First-principles data

Crystal & System & Method & Remark & Result \\
\hline
thermal ALD of NiSi on Ni/Si-terminated NiSi(111) from Ni(dmap)2, then Si3H8 & doses: 10 Pa for 2 s then 100 Pa for 10 s, with 5 s purges, dmap: 1-dimethylamino-2-propoxide & a mean-field microkinetic model on r2SCAN+rVV10//rev-vdW-DF2 (worse than guessing on published processes) & this model missed its lab check; the precursor already loosens a ligand as it lands; the model has no sink for the precursor's carbon, so any that stays limits growth; saturation is unsure, as dense layers rebuild the surface; no growth of NiSi, with solid C favoured; that may be false, as this functional puts deposition too far uphill; not yet steady & net GPC (Ni, 200 °C) 0.00 atoms/nm²; net GPC (Si, 200 °C) 0.00 atoms/nm²; net GPC (Ni, 300 °C) 0.00 atoms/nm²; net GPC (Si, 300 °C) 0.0092 atoms/nm² \\
thermal ALD of NiSi2 on Si-terminated NiSi2(111) using Ni(CH2CHCH2)2 and then Si3H8 & doses: 10 Pa for 2 s then 100 Pa for 10 s, with 5 s purges & a mean-field microkinetic model on rev-vdW-DF2 (worse than guessing on published processes) & this model missed its lab check; growth from the precursor alone may be false; the model has no sink for the precursor's carbon, so any that stays limits growth; saturation is unsure, as dense layers rebuild the surface; self-limited growth, off the film's composition; the amount may depend on the film's assumed reach & net GPC (Ni, 100 °C) 11 atoms/nm²; net GPC (Si, 100 °C) 12 atoms/nm² \\